{"compound": "anatase-type SnO2", "space_group": "I41/amd", "system": "(100) surface, 4.0 Å film", "method": "rigid-ion Morse (force field)", "γ_surf [J/m2]": 1.70}
{"compound": "SnSi2GeO8", "space_group": "C2", "method": "DFT-LDA", "hole eff. mass (directional harmonic avg.) [m₀]": 3.330}
{"compound": "(0001) alpha-quartz beryllium fluoride surface", "space_group": "P3121", "system": "8.7 Å thick layer", "method": "GGA-PBEsol", "E_vac − E_VBM [eV]": 9.63}
{"compound": "Ca3PbF8", "space_group": "Pm-3m", "system": "substitutional chlorine on the fluorine site (Cl(F)), substituted fraction x = 1/16", "method": "GGA-PBE", "lattice parameter a [Å]": 5.750, "average of the 10 shortest interatomic distances from the doping site [Å]": 2.847, "ΔV/V (per-atom volumes) [%]": 5.701}
{"compound": "(110) InLiO surface", "space_group": "P4/mmm", "system": "6.2 Å thick layer", "method": "WC", "remark": "doubtful: it includes the strain energy of another functional's geometry", "γ_surf [J/m2]": 0.49}
{"compound": "NaYF4 (sodium yttrium fluoride)", "space_group": "R-3m", "system": "(11-20) surface, 3.8 Å thick layer", "method": "PET-MAD-S 1.6+D3(BJ) (machine-learned potential)", "γ_surf [J/m2]": 0.61}
{"compound": "(11-20) CaGeSi surface", "space_group": "R3m", "system": "9.8 Å thick layer", "method": "GGA-PBE", "mean distance to the closest neighbouring atom [Å]": 2.619, "slab thickness d between the centres of the outermost atoms [Å]": 8.256, "minimum atomic pair distance r_min [Å]": 2.397}
{"compound": "Nb2W2S3Se5", "space_group": "P3m1", "system": "Cl substituting for Se (site 3 of 5), 6.67% Cl", "method": "DFT-LDA", "remark": "doubtful", "D(E) averaged from about 0.4 eV below to about 0.4 eV above EF [states/eV per atom]": 0.340}
{"compound": "(0001) alpha-titanium surface", "space_group": "P63/mmc", "system": "18.6 Å thick layer", "experimental value": "Ti (P63/mmc): mean surface energy 1.7 J/m²", "method": "MEAM (force field)", "γ_surf [J/m2]": 2.03}
{"compound": "Ga3PAs2", "space_group": "I-4m2", "method": "GGA-PBEsol", "calculated smallest valence-to-conduction band gap at the same k-point [eV]": 0.844}
{"compound": "(001) RhCu2 surface", "space_group": "I4/mmm", "system": "16.4 Å thick layer", "method": "GGA-PBE", "mean distance to the closest neighbouring atom [Å]": 2.583, "slab thickness d between the centres of the outermost atoms [Å]": 14.46, "minimum atomic pair distance r_min [Å]": 2.549}
{"compound": "hexagonal Ge2Sb2Te5", "space_group": "P-3m1", "system": "neutral Te-on-Sb antisite, 36-atom cell, from the pure elements", "method": "PET-MAD-S 1.6 (machine-learned potential)", "remark": "doubtful: it includes the strain energy of another functional's geometry", "formation enthalpy [eV]": 0.97}
{"compound": "MnFe2Co2", "space_group": "C2/m", "method": "GGA-PBEsol", "formation enthalpy [eV atom⁻¹]": 0.06}
{"compound": "(100) RuCuAl4 surface", "space_group": "I422", "system": "6.0 Å thick layer", "method": "SevenNet-0 (machine-learned potential)", "γ_surf [J/m2]": 1.45}
{"compound": "ZrTiN2", "space_group": "R-3m", "system": "neutral zirconium-on-titanium antisite (Zr(Ti)), supercell size: 32 atoms, reference: pure elements", "method": "GGA-PBE", "formation enthalpy [eV]": 0.01}
{"compound": "Y4In4AlGaN10", "space_group": "P2/m", "method": "SevenNet-0+D3(BJ) (machine-learned potential)", "polycrystalline transverse sound velocity [km s⁻¹]": 3.005, "Debye temperature ΘD from the average sound velocity [K]": 431.2}